Computed values

Cu (space group Fm-3m), cleavage through a sheet of Sn on Cu sites in the (111) plane, 6.03 Sn per nm² or 1 per 3 primitive cells of the plane, neutral cell, cut between atomic planes 2.06 Å apart | r²SCAN+rVV10 on r²SCAN geometries (remark: the same calculation in r2SCAN missed its lab check) | change in relaxed work of separation per Sn atom (bulk-to-surface segregation energy, negative if embrittling): -1.51 eV | relative change in relaxed cleavage energy compared with the pristine crystal: -39.1 %